DFT results

compound	symmetry	system	theory	remark	electronic DOS in a window of about ±0.4 eV centered on the Fermi energy [states/eV per atom]
Mo3VS2Te6	Pmm2	-	r2SCAN	doubtful	0.298
Ge2Si5C5	Cm	-	GFN1-xTB (tight binding)	-	0.168
Ni3AgCu2Sn2	Cmmm	-0.8% biaxial strain in the (100) plane	r2SCAN	doubtful	0.485
NbNiSi	P4/nmm	-	r2SCAN	-	0.675
Zn6B2C3O3	Pmm2	at 6 GPa	PBE	-	0.183
Zr10AlGaSi6	P-31m	-	r2SCAN	-	0.553
ZrCo6Ge6	P6/mmm	-	LDA	-	0.733
Hf2Ni3Si4	Cmce	+2% biaxial strain in the (001) plane	PW91	-	0.423